Simulation summary

We ran r2SCAN+rVV10 on a freestanding ZrO2 membrane with (011) faces and 8 cation layers, derived from the polar oIII polymorph (Pca2_1) (polar axis c, with 3 NH3 taken up on each face per 38 Å² cell) (remark: not checked against measurements; it may have no barrier to the lower form; only metastable) and found that its mean Bader charge of the cations in cation layer 1 from the face the polarization points toward is 2.62 e, its mean Bader charge of the cations in cation layer 2 from the face the polarization points toward is 2.67 e, its mean Bader charge of the cations in cation layer 3 from the face the polarization points toward is 2.67 e, its mean Bader charge of the cations in cation layer 4 from the face the polarization points toward is 2.68 e, its mean Bader charge of the cations in cation layer 5 from the face the polarization points toward is 2.68 e and its mean Bader charge of the cations in cation layer 6 from the face the polarization points toward is 2.68 e.

We ran r2SCAN+rVV10 on a freestanding Hf0.5Zr0.5O2 membrane with (001) faces and 6 cation layers, derived from the polar oIII polymorph (Pca2_1) (polar axis c, Hf and Zr in alternate planes, with 1 × (F⁻ added on the positive face and H⁺ added on the negative face) per 26 Å² cell) (remark: not checked against measurements) and found that its mean Bader charge of the cations in cation layer 1 from the face the polarization points toward is 2.64 e, its mean Bader charge of the cations in cation layer 2 from the face the polarization points toward is 2.67 e, its mean Bader charge of the cations in cation layer 3 from the face the polarization points toward is 2.67 e, its mean Bader charge of the cations in cation layer 4 from the face the polarization points toward is 2.67 e, its mean Bader charge of the cations in cation layer 5 from the face the polarization points toward is 2.67 e and its mean Bader charge of the cations in cation layer 6 from the face the polarization points toward is 2.62 e.

When a substrate-free HfO2 film 6 cation layers thick, cut parallel to the (100) plane of the antipolar Pbca crystal (indexed on a 10.0 × 5.2 × 5.0 Å cell, with 1 H2O taken up on each face per 26 Å² cell) is calculated with r2SCAN+rVV10 (remark: not checked against measurements), the average cation Bader charge in cation layer 1 from the surface (averaged over both surfaces) is 2.62 e, the average cation Bader charge in cation layer 2 from the surface (averaged over both surfaces) is 2.65 e and the average cation Bader charge in cation layer 3 from the surface (averaged over both surfaces) is 2.66 e.